crystal; symmetry; case; theory; surface energy [J/m2]
orthorhombic W4Mo4Cr; Fmmm, #69; (110) surface, 8.0 Å thick; PBEsol; 3.6